When Zr on Hf's site next to interstitial Cu in monoclinic HfO2 (space group P21/c) (charge 0, spin 1/2, about C1 symmetry, nucleus: Hf with 7 O at 2.04 to 2.28 Å, 3.45 Å from the atom with the most spin) is calculated with PBEsol on HSE06 geometries (remark: hardly checked against measurements for such a metal; this charge is never the stable one; the isotropic part lacks core polarization), the ¹⁷⁷Hf isotropic hyperfine parameter a_iso is 44.5 MHz and the ¹⁷⁷Hf dipolar HFC A_dip (A∥ = A_iso + 2A_dip) is 1.31 MHz.